At the r2SCAN with HSE06 band edges level, a vacant Zn site in Cu$_2$ZnSiSe$_2$S$_2$ [C2] (in the growth that favours it most) (remark: further charges may be stable) shows an E$_{form}$ at the VBM (q = -1) of 2.15 eV and an E$_{form}$ at the VBM (q = -2) of 2.53 eV.

According to r2SCAN with HSE06 band edges, Bi on the As site in cubic gallium arsenide (in the growth that favours it most) has an E$_{form}$ at the VBM (q = +2) of 0.96 eV, an E$_{form}$ at the VBM (q = +1) of 0.61 eV and an E$_{form}$ at the VBM (q = 0) of 0.55 eV.

At the r2SCAN+rVV10 with HSE06 band edges level, C on As's site in BaAgAs [P63/mmc] (in the growth that favours it most) shows an E$_{form}$ at the VBM (q = 0) of 3.63 eV and an E$_{form}$ at the VBM (q = -1) of 3.64 eV.

At the r2SCAN+rVV10 with HSE06 band edges level, antisite Te on the S sublattice in Zn$_5$Te$_4$S [Imm2] (in the growth that favours it most) (remark: Its formation energy is below zero at every Fermi level, so either the crystal takes up this defect in bulk, or a competing phase that would limit it isn't listed) shows an E$_{form}$ at the VBM (q = 0) of -0.24 eV.